Calculated properties

- monoclinic Ca2Zn2Ge (#12): r²SCAN atomic volume 22.6 A^3/atom